First-principles data

| Compound | Symmetry | experimental value | Functional | Result |
|---|---|---|---|---|
| CrMnB₃ | Cmcm, #63 | - | r2SCAN meta-GGA | volume per atom 8.0 A^3/atom |
| CaLaZnSn | F4̄3m, #216 | - | r2SCAN meta-GGA | real part of the dielectric function at 633 nm 8.0; imaginary dielectric function ε2(633 nm) 15 |
| Pd₁₂PtAg₃ | P4/mmm, #123 | - | r2SCAN meta-GGA | plasma frequency ωp 4.81 eV; RMS Fermi velocity 3.67 ×10⁵ m/s; ρλ 10.2 ×10⁻¹⁶ Ω m²; minimum plasma energy ħω_p 4.51 eV; maximum Drude plasma frequency 4.96 eV; product of resistivity and electron mean free path along the most favourable axis 9.70 ×10⁻¹⁶ Ω m² |
| La6RuGa2 | P-62m | - | r2SCAN meta-GGA | average Bader volume per La atom 27.1 Å³; average Bader volume per Ru atom 32.1 Å³; average Bader volume per Ga atom 33.7 Å³ |
| orthorhombic MoRuP | - | - | r2SCAN meta-GGA | C_abs/V of a small sphere in water (400–700 nm) 9.3 μm²/μm³; C_abs/V of a small sphere in water (700–1350 nm) 2.8 μm²/μm³ |
| Mg₄InSn₅ | P4/mmm, #123 | - | r2SCAN meta-GGA | elastic constant C11 68.7 GPa; elastic constant C12 36.2 GPa; elastic constant C13 41.8 GPa; elastic constant C33 50.4 GPa; elastic constant C44 9.0 GPa; elastic constant C66 4.4 GPa |
| Rb₄PbP₂Se₈ | Ibam, #72 | Rb4PbP2Se8 (orthorhombic): band gap = 2.22 eV | r2SCAN meta-GGA | non-SOC r2SCAN band gap 2.15 eV |
| ZrCuAl₂ | R3̄m, #166 | - | r2SCAN meta-GGA | imaginary part of the interband dielectric function at 0.5 eV 42; imaginary part of the interband dielectric function at 0.75 eV 35; imaginary part of the interband dielectric function at 1 eV 33; imaginary part of the interband dielectric function at 1.25 eV 32; imaginary part of the interband dielectric function at 1.5 eV 29; imaginary part of the interband dielectric function at 2 eV 23 |